a learned potential, which relaxed it where DFT didn't predicts that the Lu-Hf-Ir compound Lu3Hf2Ir3 (space group P6_3/mcm, hexagonal) has a V (MLIP-relaxed) of 20.17 Å^3/atom, a MLIP formation energy of the MLIP-relaxed structure of -0.825 eV atom⁻¹ and a distance to the convex hull for the structure optimised solely with a machine-learnt potential of 51 meV per atom.
a learned potential, which relaxed it where DFT didn't gives the barium cobalt manganese oxide BaCoMnO4 (space group P6_3, hexagonal) a V (MLIP-relaxed) of 15.62 Å^3/atom, a MLIP formation energy of the MLIP-relaxed structure of -1.959 eV atom⁻¹ and a distance to the convex hull for the structure optimised solely with a machine-learnt potential of 228 meV per atom.
a learned potential, which relaxed it where DFT didn't predicts that the lithium manganese scandium sulfide Li6Mn3Sc5S14 (space group P3m1, trigonal) has a V (MLIP-relaxed) of 18.57 Å^3/atom, a MLIP formation energy of the MLIP-relaxed structure of -1.721 eV atom⁻¹ and a distance to the convex hull for the structure optimised solely with a machine-learnt potential of 66 meV per atom.
a learned potential, which relaxed it where DFT didn't gives Ge2W5As4Te8 (space group P3m1, trigonal) a V (MLIP-relaxed) of 23.85 Å^3/atom, a MLIP formation energy of the MLIP-relaxed structure of -0.068 eV atom⁻¹ and a distance to the convex hull for the structure optimised solely with a machine-learnt potential of 55 meV per atom.